Simulation summary

Mo₂(PO₄)(P₂O₇) (space group #5) by r2SCAN+U -> elastic constant C44 76.2 GPa, elastic constant C55 47.5 GPa, elastic constant C66 28.8 GPa, elastic constant C15 2.2 GPa, elastic constant C25 -12.3 GPa, elastic constant C35 -12.0 GPa
Gd5Pt2In4 (space group Pbam) by DFT (r2SCAN) -> elastic constant C11 106 GPa, elastic constant C12 50.0 GPa, elastic constant C13 59.8 GPa, elastic constant C22 129 GPa, elastic constant C23 50.4 GPa, elastic constant C33 104 GPa
strontium chlorapatite (Sr₅(PO₄)₃Cl) by DFT (r2SCAN) -> elastic constant C11 121 GPa, elastic constant C12 37.0 GPa, elastic constant C13 54.4 GPa, elastic constant C33 164 GPa, elastic constant C44 41.6 GPa
C₁₄H₄N₄F₆ (space group #2) by r2SCAN+rVV10 -> elastic constant C24 -0.3 GPa, elastic constant C25 0.5 GPa, elastic constant C26 -7.0 GPa, elastic constant C34 -0.6 GPa, elastic constant C35 -1.6 GPa, elastic constant C36 2.1 GPa